compound & case & functional & remark & result \\
\hline
7-cation-layer α-Al2O3(0001) slab (corundum, R-3c) in vacuum & indexed on a 4.8 × 4.8 × 13.0 Å cell, 2×2 cell, bare, doped with 1 Y for Al per 78 Å² cell, dopants in the outermost cation layer & one-shot HSE06 on r2SCAN+rVV10 orbitals and geometries & not checked against measurements & solution energy (taking up bixbyite Y2O3 and giving off corundum) 0.676 eV per Y \\
isolated slab with 6 metal-atom layers built from bulk P42/nmc Hf0.5Zr0.5O2 in the (101) orientation & indexed on a 3.6 × 3.6 × 5.2 Å cell, Hf and Zr in alternate planes, bare, doped with 2 Y for Hf and 1 O vacancy per 45 Å² cell, dopants in the middle layers & LDA on r2SCAN+rVV10 geometries & not checked against measurements; the doped film is only metastable & solution energy E_sol with respect to C-type Y2O3 and monoclinic HfO2 -0.233 eV per Y; abs. change in face-to-face E_vac offset (doped vs. undoped) 0.43 eV \\
free-standing ZrO2 slab (parent phase: monoclinic P21/c, orientation: (-111), cation layers: 6) & clean surfaces, 2 Y substituting for Zr and 1 O vacancy per 44 Å² cell, dopants in the subsurface (second) cation layer & r2SCAN on r2SCAN+rVV10 geometries & not checked against measurements & solution energy E_sol with respect to C-type Y2O3 and monoclinic ZrO2 0.458 eV per Y; doping-induced change in the vacuum level difference (dopant-side surface minus opposite surface) -0.52 eV \\
free-standing HfO2 slab (parent phase: monoclinic P21/c, orientation: (001), cation layers: 6) & 2×1 cell, bare, doped with 2 Y for Hf and 1 O vacancy per 53 Å² cell, dopants in the middle layers & r2SCAN on r2SCAN+rVV10 geometries & not checked against measurements; the doped film is only metastable & solution energy E_sol with respect to C-type Y2O3 and monoclinic HfO2 0.850 eV per Y; abs. change in face-to-face E_vac offset (doped vs. undoped) 0.15 eV \\